Within PET-OMat-S+D3(BJ) (machine-learned potential), KRb2P in Fm-3m is found to have a K_0 of 15 GPa.
Within PET-MAD-S 1.6 (machine-learned potential), Ag2AuBaZn in I4mm, tetragonal is found to have a K_0 of 56 GPa.
Within PET-OMAD-S+D3(BJ) (machine-learned potential), Rb2S2Te in Cmc2_1, orthorhombic is found to have a K_0 of 26 GPa.
Within MACE-MPA-0 (machine-learned potential), Cu2InRh in P4/mmm, tetragonal is found to have a K_0 of 138 GPa.
Ag7Pd in Fm-3m, cubic was studied in GFN1-xTB (tight binding), where its K_0 equals 117 GPa.
Cu2S2SeSnTeZn in Cm, monoclinic was studied in PBEsol, where its K_0 equals 68 GPa.
Bi4SSe5 in C2/m, monoclinic was studied in PET-MAD-S 1.6 (machine-learned potential), where its K_0 equals 27 GPa.
Within PBEsol, S4SnY2 in C2/m, monoclinic is found to have a K_0 of 51 GPa.
Within PBEsol, Cs3NaS in Pm-3m, cubic is found to have a K_0 of 8 GPa.
Ir2LaP2Sr in P-3m1, trigonal was studied in PBEsol, where its K_0 equals 115 GPa.
Al2NiSrZn in I4mm, tetragonal was studied in HSEsol, where its K_0 equals 69 GPa.
Within PBEsol, GaMgPd2 in Fm-3m, cubic is found to have a K_0 of 140 GPa.